Calculated properties

Crystal; Symmetry; Functional; Result
B₈N₂PtZr₇; P-6m2; r²SCAN; magnetic moment 0.00 μB per atom
rhodium molybdenum telluride RhMoTe₄; Pmn2₁; r2SCAN+D4; bulk modulus K 39 GPa